{"compound": "NaMnBi", "space_group": "P4/nmm, no. 129", "method": "LDA", "conduction-band effective mass [m₀]": 1.22}